First-principles data

Q: What does DFT (PBEsol) give for Zn on Zr's site in monoclinic ZrO2 [P21/c] (charge -2)?
A: The interatomic distance r(Zn–O) to the 7th closest O atom is 2.52 Å and the Zn–O stretching force constant for the 7th nearest O atom is -1.1 eV/Å².

Task: estimate the DFT (PBEsol) result for a substitutional Zn impurity at the In site (ZnIn) in cubic In2O3 (-1 charge state, on the C2 indium site).
Answer: Zn–O distance to the 2 nearest O neighbors 2.09 Å, k_stretch(Zn–O) for the 2 nearest O atoms 2.0 eV/Å², Zn–O distance (3rd to 4th nearest O atoms) 2.20 Å, radial force constant per pair for the 3rd to 4th shortest Zn–O distances 0.0 eV/Å², d(Zn–O) for the 5th–6th nearest O atoms 2.23 Å and Zn–O stretching force constant for the 5th to 6th nearest O atoms 0.0 eV/Å²